First-principles data

compound	symmetry	case	method	remark	result
tetragonal Al<sub>4</sub>Ru<sub>5</sub>Ti	P4/mmm, tetragonal	neutral Vac<sub>Ru</sub> defect (site 1 of 3), 40-atom cell, from the pure elements	DFT (r2SCAN)	-	formation energy 1.38 eV
trigonal CoO<sub>6</sub>Pt<sub>2</sub> (11-20) surface	P-31m, trigonal	10.2 Å film	DFT-PBEsol	-	average DOS within approximately ±0.2 eV of the Fermi level 0.604 states/eV per atom; degree of spin polarisation around E<sub>F</sub> -29.42 %; highest spin moment of any atom 2.298 μB
monoclinic B<sub>3</sub>W<sub>4</sub>	C2/m, monoclinic	-	PET-OMat-S (machine-learned potential)	-	bulk modulus K 315 GPa
MgSc3Ru2Ir2Zn4	Cm	-	DFT-PBEsol	-	heat of formation -0.43 eV/atom
BaSrPt	P3m1	-	DFT-PBEsol	-	bulk modulus K 17 GPa
ScSiSe3	R-3	sheet, 4 layers	rMS-RPBEl	-	EA 4.64 eV
hexagonal Ir<sub>3</sub>Ru<sub>7</sub>	P-6m2, hexagonal	-	r2SCAN+rVV10	-	average DOS within approximately ±0.4 eV of the Fermi level 0.840 states/eV per atom
tetragonal O<sub>5</sub>Sc<sub>4</sub> (001) surface	I4/m, tetragonal	6.5 Å film	hybrid DFT (HSE06)	doubtful: it includes the strain energy of another functional's geometry	E<sub>surf</sub> 0.93 J m⁻²
cubic AlCu<sub>3</sub>	Pm-3n, cubic	Pb<sub>Al</sub> defect, 1 in 8	OFR2	-	average DOS within approximately ±0.4 eV of the Fermi level 0.256 states/eV per atom
Au16Al7Ge	P4/mmm	far pair	OFR2	-	average DOS within approximately ±0.4 eV of the Fermi level 0.259 states/eV per atom
rhombohedral Mo<sub>2</sub>TaW<sub>2</sub>	R-3m, rhombohedral	-	HISS	-	calculated band-gap energy 0.00 eV
trigonal Ga<sub>2</sub>MgNi<sub>2</sub>Y (10-10) surface	P-3m1, trigonal	3.6 Å film	DFT-PBEsol	-	WF 4.34 eV
Ba2Cu2Cd2S5	C2/m	-	MACE-MPA-0 (machine-learned potential)	-	frequency of the lowest Γ-point optical mode (negative values denote imaginary frequencies) 39.47 1/cm
cubic In<sub>2</sub>La<sub>6</sub>N (111) surface	Fm-3m, cubic	11.6 Å film	hybrid DFT (HSE06)	-	calculated band-gap energy 0.00 eV
monoclinic GeIr<sub>4</sub>Si<sub>3</sub>Ti<sub>4</sub>	Pm, monoclinic	-	SevenNet-l3i5 (machine-learned potential)	-	formation energy referenced to the Pnma phases of TiIrSi and TiIrGe -1.685 meV/atom
orthorhombic FH<sub>4</sub>K<sub>5</sub>	Immm, orthorhombic	O<sub>F</sub> defect, 1 in 5	DD-RSH-CAM	-	calculated gap between the highest occupied and lowest unoccupied levels 5.558 eV; total magnetization of the cell 1 μB; highest spin moment of any atom 0.970 μB